Computed values

We ran r2SCAN+rVV10 on C2H8Br3CuNO [P-1] and found that its elastic constant (C24) is 3.7 GPa, its elastic constant (C25) is 0.7 GPa, its elastic constant (C26) is -1.6 GPa, its elastic constant (C34) is -0.9 GPa, its elastic constant (C35) is 0.5 GPa and its elastic constant (C36) is -3.0 GPa.
We ran r2SCAN+rVV10 on La3As2Te [P-3m1] and found that its interband ε2 (3 eV) is 8.0 and its interband ε2 (5 eV) is 8.3.
When Ag7Zn2Sn2 [Cm, no. 8] is calculated with DFT (r2SCAN), the states at the Fermi level per eV per atom of its element (Ag 4d) is 0.039, the states at the Fermi level per eV per atom of its element (Zn 3d) is 0.005, the states at the Fermi level per eV per atom of its element (Sn 5s) is 0.051 and the states at the Fermi level per eV per atom of its element (Sn 5p) is 0.48.
When ScNi4Au [F-43m] is calculated with DFT (r2SCAN), the wavelength (dip in reflectance) is 410 nm and the reflectance (dip in reflectance) is 42 %.